o-HfO₂ in Pca2₁, iron at an interstitial site
functional: r²SCAN with HSE06 band edges
remark: a lower state may be missing; less sure for a partly filled d or f shell; the host's gap may be too narrow
(4+/3+) thermodynamic transition level above the valence band edge: 1.16 eV
(4+/3+) thermodynamic transition level below the conduction band edge: 4.92 eV
(3+/2+) thermodynamic transition level above the valence band edge: 2.17 eV
(3+/2+) thermodynamic transition level below the conduction band edge: 3.91 eV
(2+/+) thermodynamic transition level above the valence band edge: 3.21 eV
(2+/+) thermodynamic transition level below the conduction band edge: 2.87 eV

O₄SiZr in I4₁/amd, tantalum-on-zirconium substitution
functional: r²SCAN with HSE06 band edges
remark: spin-orbit coupling matters here, and is left out; less sure for a partly filled d or f shell; the host's gap may be too narrow; this method missed its lab check
(+/0) thermodynamic transition level above the valence band edge: 4.82 eV
(+/0) thermodynamic transition level below the conduction band edge: 1.63 eV

sapphire (Al₂O₃), oxygen vacancy neighboring a lanthanum-on-aluminum substitution, total magnetic moment 0 μB for q = 0 and 1 μB for q = -1
functional: HISS
remark: this method missed its lab check
(0/-) thermodynamic transition level above the valence band edge: 7.69 eV
(0/-) thermodynamic transition level below the conduction band edge: 1.75 eV

cubic diamond (C), substitutional sulfur dopant, total magnetic moment 0 μB for q = +2 and 1 μB for q = +1
functional: hybrid DFT (HSE06)
(2+/+) thermodynamic transition level above the valence band edge: 2.47 eV
(2+/+) thermodynamic transition level below the conduction band edge: 2.82 eV

cubic La2O3 in Ia-3, interstitial Ru
functional: DD-RSH-CAM
remark: a lower state may be missing; less sure for a partly filled d or f shell; r2SCAN misplaces the host's 4f levels; the host's gap may be too wide; this method missed its lab check
(+/0) thermodynamic transition level above the valence band edge: 4.90 eV
(+/0) thermodynamic transition level below the conduction band edge: 1.32 eV

interstitial O in amorphous In-Ga-Zn oxide (In:Ga:Zn = 1:3:6), at a site where it rests at charge 0 as a peroxide ion, with O bonded to Ga at 1.94 Å, Ga at 1.97 Å, Zn at 2.35 Å, and O bonded to Zn at 2.06 Å, Zn at 2.32 Å, Zn at 2.49 Å
functional: DFT (r2SCAN)
remark: a learned potential made the glass; not checked against measurements, and a related check on crystals missed; one site in one model; the holes would rather be in the valence band
(0/2-) thermodynamic transition level above the valence band edge: -0.07 eV

free-standing 2H-MoTe₂ monolayer containing Co_Mo beside V_Te
functional: dielectric-dependent range-separated hybrid r²SCAN
remark: such values missed their lab check
(2+/+) thermodynamic transition level above the valence band edge: -0.13 eV
(2+/+) thermodynamic transition level below the conduction band edge: 2.03 eV
absolute (+2/+1) transition level (vacuum level = 0): -5.53 eV
(+/0) thermodynamic transition level above the valence band edge: 0.30 eV
(+/0) thermodynamic transition level below the conduction band edge: 1.60 eV
absolute (+1/0) transition level (vacuum level = 0): -5.09 eV

an extra Pt atom in hydrogenated amorphous silicon nitride (SiN:H) with 20% H, mean over cells' lowest sites
functional: r²SCAN+rVV10 on r²SCAN geometries
remark: not checked against measurements; the glass is a bond-switching model; charge or spin leaves the guest in some cells; the guest binds to a flaw of the glass in some cells; inside a band
(4+/3+) thermodynamic transition level above the valence band edge: -0.75 eV
(3+/2+) thermodynamic transition level above the valence band edge: -0.59 eV

an adatom of Si on free-standing monolayer 1T-SnS2
functional: rev-vdW-DF2
remark: at one charge the adatom has sunk in, nearly as a split interstitial; the same atoms are lower as another defect; such values missed their lab check
(2+/+) thermodynamic transition level above the valence band edge: -0.36 eV
(2+/+) thermodynamic transition level below the conduction band edge: 1.84 eV
absolute (+2/+1) transition level (vacuum level = 0): -7.30 eV
(+/0) thermodynamic transition level above the valence band edge: 1.60 eV
(+/0) thermodynamic transition level below the conduction band edge: -0.12 eV
absolute (+1/0) transition level (vacuum level = 0): -5.34 eV

interstitial metal atom, Be, in organosilicate low-k dielectric (SiCOH) with [CH3]/[Si] = 2/3, mean over the most stable site of each cell
functional: DD-PBE0 on r²SCAN geometries
remark: not checked against measurements; the glass is a bond-switching model
(2+/0) thermodynamic transition level above the valence band edge: 5.18 eV

rhombohedral Bi2Se3 in R-3m, interstitial Ti
functional: hybrid DFT (HSE06)
remark: a lower state may be missing; spin-orbit coupling matters here, and is left out; less sure for a partly filled d or f shell; this method missed its lab check
(3+/2+) thermodynamic transition level above the valence band edge: 0.80 eV
(3+/2+) thermodynamic transition level below the conduction band edge: 0.04 eV

an extra In atom in amorphous Ga2O3, mean over cells' lowest sites
functional: HSE06 on r²SCAN geometries
remark: not checked against measurements; a learned potential made the glass; charge or spin leaves the guest in some cells; an electronic state is unsure; a charge between them is left out, as it didn't stay on the guest
(3+/+) thermodynamic transition level above the valence band edge: 2.96 eV

fluorite CaF₂, yttrium-on-calcium substitution, spin-polarized, total moment 1 μB at charge state 0 and 0 μB at charge state -1, not the lowest-energy structure but a metastable one at charge state 0
functional: HISS
remark: one charge is never the lowest (negative U); this method missed its lab check
(0/-) thermodynamic transition level above the valence band edge: 9.42 eV
(0/-) thermodynamic transition level below the conduction band edge: 1.18 eV

Dy₂O₃ in Ia-3, platinum at an interstitial site
functional: r²SCAN with HSE06 band edges
remark: a lower state may be missing; spin-orbit coupling matters here, and is left out; less sure for a partly filled d or f shell; the host's gap may be too narrow
(2+/0) thermodynamic transition level above the valence band edge: 2.38 eV
(2+/0) thermodynamic transition level below the conduction band edge: 3.07 eV
(0/2-) thermodynamic transition level above the valence band edge: 3.82 eV
(0/2-) thermodynamic transition level below the conduction band edge: 1.63 eV

rutile O₂Sn in P4₂/mnm, osmium-on-tin substitution, total magnetic moment 3 μB for q = +1 and 2 μB for q = 0
functional: HISS
remark: this method missed its lab check
(+/0) thermodynamic transition level above the valence band edge: 2.63 eV
(+/0) thermodynamic transition level below the conduction band edge: 1.42 eV

an extra Ir atom in hydrogenated amorphous silicon carbonitride (SiCN:H) with 21% H, mean over cells' lowest sites
functional: HSE06 on r²SCAN geometries
remark: not checked against measurements; the glass is a bond-switching model; the guest binds to a flaw of the glass in some cells; a charge between them is left out, as it didn't stay on the guest
(+/-) thermodynamic transition level above the valence band edge: 2.24 eV

Al₂MgO₄ spinel, ruthenium-on-aluminum substitution
functional: r²SCAN with HSE06 band edges
remark: less sure for a partly filled d or f shell; the host's gap may be too narrow
(2+/+) thermodynamic transition level above the valence band edge: 1.58 eV
(2+/+) thermodynamic transition level below the conduction band edge: 5.60 eV
(+/0) thermodynamic transition level above the valence band edge: 3.01 eV
(+/0) thermodynamic transition level below the conduction band edge: 4.17 eV
(0/-) thermodynamic transition level above the valence band edge: 4.53 eV
(0/-) thermodynamic transition level below the conduction band edge: 2.66 eV

β-Ga₂O₃ in C2/m, gallium vacancy neighboring a calcium-on-gallium substitution, 4-fold O-coordinated Ga site (mean distance 1.84 Å) and 6-fold O-coordinated Ga site (mean distance 2.00 Å), total magnetic moment 1 μB for q = +1 and 2 μB for q = 0
functional: HISS
remark: the same atoms are lower as another defect; the spin is unsure; may be a broken-symmetry spin state; this method missed its lab check
(+/0) thermodynamic transition level above the valence band edge: 1.72 eV
(+/0) thermodynamic transition level below the conduction band edge: 3.67 eV

zinc-blende CdS in F-43m, interstitial Li
functional: r²SCAN with HSE06 band edges + a hydrogenic model with r²SCAN's band mass
remark: a lower state may be missing
(+/0) thermodynamic transition level above the valence band edge: 2.08 eV
(+/0) thermodynamic transition level below the conduction band edge: 0.03 eV
experimental value: CdS (P63mc): defect level below the conduction band = 0.028 eV (for Li, donor, interstitial Li), defect level below the conduction band = 28 meV, or 0.028 eV (for Li, donor, interstitial)

1T-HfS₂, lithium-on-hafnium substitution
functional: r²SCAN+rVV10 with HSE06 band edges
(-/3-) thermodynamic transition level above the valence band edge: 0.66 eV
(-/3-) thermodynamic transition level below the conduction band edge: 1.19 eV

cubic Sc2O3 in Ia-3, Fe on Sc's site, on the 8a site with 6 O neighbours at a mean 2.12 Å
functional: hybrid DFT (HSE06)
remark: less sure for a partly filled d or f shell; a charge may not be stable; the carriers may be the host's own; the host's gap may be too narrow; this method missed its lab check
(3+/2+) thermodynamic transition level above the valence band edge: 0.17 eV
(3+/2+) thermodynamic transition level below the conduction band edge: 5.54 eV

Ge4SeS3 in P-1, interstitial Ru, an ordered alloy
functional: r²SCAN+rVV10 with HSE06 band edges
remark: a lower state may be missing; less sure for a partly filled d or f shell; a charge may not be stable
(2+/+) thermodynamic transition level above the valence band edge: 0.59 eV
(2+/+) thermodynamic transition level below the conduction band edge: 1.02 eV
(+/0) thermodynamic transition level above the valence band edge: 0.76 eV
(+/0) thermodynamic transition level below the conduction band edge: 0.86 eV
(0/-) thermodynamic transition level above the valence band edge: 0.83 eV
(0/-) thermodynamic transition level below the conduction band edge: 0.79 eV

ordered Mg₀.₂₅Zn₀.₇₅Se in P-43m, phosphorus at an interstitial site, alloy with ordered site occupancies
functional: hybrid DFT (HSE06)
remark: a lower state may be missing; a charge may not be stable; the host's gap may be too narrow; this method missed its lab check
(+/0) thermodynamic transition level above the valence band edge: 1.61 eV
(+/0) thermodynamic transition level below the conduction band edge: 1.03 eV
(0/-) thermodynamic transition level above the valence band edge: 1.66 eV
(0/-) thermodynamic transition level below the conduction band edge: 0.98 eV

stibnite S₃Sb₂ in Pnma, nitrogen at an interstitial site
functional: G0W0@r²SCAN + r²SCAN+rVV10 relaxation energies
remark: a lower state may be missing; not converged with the cell's size; not checked against measurements
(3+/0) thermodynamic transition level above the valence band edge: 0.57 eV
(0/-) thermodynamic transition level above the valence band edge: 0.50 eV